Relaxed structures from a DFT study of the gas-phase ligand exchange WH2(O)Cl2 + AlH3 → WH3(O)Cl + AlH2Cl

They can include metastable forms and fragments. Learned potentials proposed many of the starting structures.

A free molecule (2 Cl, 2 H, 1 O and 1 W atoms, singlet), relaxed in ωB97X-D3(BJ):
6
pbc="F F F"
W -0.111 0.084 0.16
Cl 0.709 2.173 -0.189
Cl -2.092 -0.12 -0.93
H 1.467 -0.352 -0.231
H 0.179 -1.404 -0.571
O -0.152 -0.382 1.76

A free molecule (1 Cl, 3 H, 1 O and 1 W atoms, singlet), relaxed in ωB97X-D3(BJ):
6
pbc="F F F"
W 0.154 0.172 -0.062
Cl -0.642 2.056 -1.038
H -0.47 0.156 1.503
H -0.654 -1.204 0.487
H -0.16 -1.084 -1.143
O 1.772 -0.096 0.253

The products' complex (1 Al, 2 Cl, 5 H, 1 O and 1 W atoms, singlet), relaxed in ωB97X-D3(BJ):
10
pbc="F F F"
W -0.96 0.088 0.441
Cl -1.499 1.741 1.885
Cl 1.507 0.534 1.225
H -2.407 0.454 -0.344
H -2.229 -1 0.346
O -0.073 -0.228 -1.032
Al 1.801 -0.031 -0.96
H -0.818 -1.357 1.283
H 2.463 -1.456 -1.072
H 2.215 1.255 -1.773

The products' complex (1 Al, 2 Cl, 5 H, 1 O and 1 W atoms, singlet), relaxed in ωB97X-V:
10
pbc="F F F"
W -0.967 0.09 0.446
Cl -1.515 1.736 1.902
Cl 1.52 0.542 1.225
H -2.408 0.455 -0.348
H -2.232 -0.999 0.34
O -0.069 -0.226 -1.019
Al 1.812 -0.032 -0.967
H -0.831 -1.357 1.285
H 2.47 -1.46 -1.075
H 2.221 1.25 -1.79

The reactants' complex (1 Al, 2 Cl, 5 H, 1 O and 1 W atoms, singlet), relaxed in ωB97X-D3(BJ):
10
pbc="F F F"
W -0.648 0.467 0.532
Cl -1.937 2.376 0.667
Cl 0.266 0.82 2.593
H -2.154 -0.238 0.628
H -0.817 -1.188 0.782
O -0.353 0.409 -1.212
Al 1.229 -0.541 -1.258
H 0.892 -0.496 0.5
H 1.053 -2.017 -1.77
H 2.47 0.408 -1.462
